Computed values

With PET-OMAD-S (machine-learned potential), we obtain for ordered Al0.5In0.5 (space group #123) (remark: doubtful: the cell and its end members may not have kept one structure) a ΔE_mix vs. Fm-3m Al and Fm-3m In of 162.3 meV per atom.